Compound & Case & Method & Remark & Result \\
\hline
glassy InGaZnO$_{4}$ & O atom (neighbours Ga at 1.85 Å (which has 4 O), Zn at 1.87 Å (3 O), In at 2.27 Å (6 O), In at 2.39 Å (6 O); 3.02 Å from the defect) at an O vacancy (charge 0; the missing O was bonded to 2 Ga and 1 Zn; nearest metals Ga at 1.6 Å, Ga at 1.6 Å, Zn at 2.0 Å, Zn at 3.8 Å and In at 3.8 Å), broadening = 1 eV, energy calibrated to expt. ZnO peak & LAK with a full core hole on r2SCAN geometries & such values missed their lab check; a learned potential made the glass & O K-edge XANES onset energy at σ = 0.25 Mb 531.86 eV; center of mass of the O K-edge XAS spectrum between 528 and 548 eV 538.64 eV; E$_{peak}$ (O K-edge XAS, peak 1 of 3) 535.7 eV; O K-edge absorption peak energy (2nd of 3 peaks) 538.2 eV; energy of the 3rd of 3 peaks in the O K-edge XAS spectrum 546.8 eV \\
In-Ga-Zn oxide (amorphous, 1:1:2 metal atomic ratio) & mean spectrum of 8 random O atoms, pristine, quenched model 4, 1 eV broadening, energies calibrated against the measured ZnO peak & LAK with a full core hole on r2SCAN geometries & such values missed their lab check; a learned potential made the glass & O K-edge XANES onset energy at σ = 0.25 Mb 532.10 eV; center of mass of the O K-edge XAS spectrum between 528 and 548 eV 538.61 eV; energy position E$_{max}$ of the only O K-edge XAS maximum 534.6 eV \\
In-Ga-Zn oxide (amorphous, 1:1:4 metal atomic ratio) & O atom (neighbours Zn at 1.95 Å (which has 4 O), Zn at 1.97 Å (3 O), Zn at 2.00 Å (4 O), In at 2.30 Å (5 O); 1.88 Å from the defect) at an O vacancy (charge +2; the missing O was bonded to 1 In and 3 Zn; nearest metals In at 2.0 Å, Zn at 2.4 Å, Zn at 2.4 Å, Zn at 2.5 Å and Zn at 3.1 Å), broadening = 1 eV, energy calibrated to expt. ZnO peak & r2SCAN with a full core hole & such values missed their lab check; a learned potential made the glass & O K-edge XANES onset energy at σ = 0.25 Mb 531.84 eV; center of mass of the O K-edge XAS spectrum between 528 and 548 eV 538.45 eV; E$_{peak}$ (O K-edge XAS, peak 1 of 4) 533.1 eV; O K-edge absorption peak energy (2nd of 4 peaks) 536.2 eV; energy of the 3rd of 4 peaks in the O K-edge XAS spectrum 538.8 eV; energy position of peak 4 of 4 in the O K-edge X-ray absorption near-edge structure 541.2 eV \\